formula  case  functional  remark  result
clean Ru(0001)  ordered monolayer of the alcohol C8H18O (R-OH → RO* + ½ H2, R = octyl), molecular coverage 3.97 nm⁻², 1 per periodic cell  optB88-vdW on rev-vdW-DF2 geometries  not checked against measurements; noisy by about 0.05 eV  work function Φ of the uncoated substrate 5.32 eV
gas-phase dissociative electron attachment e⁻ + TiEtCl2 → TiEtCl + Cl⁻  -  PBE0-D3(BJ)//ωB97X-D3(BJ)  not checked against measurements  thermodynamic threshold energy at 0 K 1.28 eV